{"compound": "Hf2Zr3NbN6", "space_group": "P4mm", "method": "DFT-r2SCAN", "density of electronic states g(E) within roughly 0.4 eV on either side of the Fermi level [states/eV per atom]": 0.330}
{"compound": "LaCu2F6(110)", "space_group": "C2/m", "system": "7.4 Å film", "method": "DFT-PBEsol", "E_surf [J m-2]": 0.27}
{"compound": "Sc3C2", "space_group": "P-3m1", "system": "neutral C vacancy, 35-atom cell", "method": "rMS-RPBEl", "density of electronic states g(E) within roughly 0.4 eV on either side of the Fermi level [states/eV per atom]": 0.453}
{"compound": "AgTaS3", "space_group": "Cmcm", "system": "Mg_Ag defect, 1 in 6", "method": "r2SCAN-L", "remark": "doubtful: it includes the strain energy of another functional's geometry", "substitutional energy [eV]": -1.53}
{"compound": "LiAuC2(11-20)", "space_group": "P-6m2", "system": "16.9 Å film", "method": "PET-OMat-S (machine-learned potential)", "E_surf [J m-2]": 0.19}
{"compound": "Ba4Pd8As4BiSb3", "space_group": "Amm2", "method": "DFT-r2SCAN", "ρ_calc [g/cm^3]": 8.107, "mean distance to the closest neighbouring atom [angstrom]": 2.815, "a-axis lattice constant [angstrom]": 6.600, "lattice constant b [angstrom]": 6.595, "lattice constant c [angstrom]": 21.41, "mean Sb–neighbor distance (6 nearest neighbors) [angstrom]": 2.811}
{"compound": "AgSn4Se5", "space_group": "I4/m", "system": "(100) surface, 9.2 Å film", "method": "r2SCAN+D3(BJ)+SOC", "remark": "doubtful: it includes the strain energy of another functional's geometry", "E_surf [J m-2]": 0.40}
{"compound": "Nb4C2SiGe(11-20)", "space_group": "P-6m2", "system": "6.4 Å film", "method": "DFT-r2SCAN", "remark": "doubtful", "density of electronic states g(E) within roughly 0.2 eV on either side of the Fermi level [states/eV per atom]": 0.511}